First-principles data

[rev-vdW-DF2] Al3B5N8 (space group Pmm2), at 2 GPa: longest distance from Al to its first shell of neighbours = 1.876 Å, change in volume = -4.792 %
[PET-MAD-S 1.6 (machine-learned potential)] tantalum niobium nitride TaNb3N4 (space group #187): volume = 11 Å³/atom
[WC] Mg4VN4 (space group P-43m): net moment = 0.1 μB/atom
[DFT-r2SCAN] Ti4In2CO (space group #164): volume = 15 Å³/atom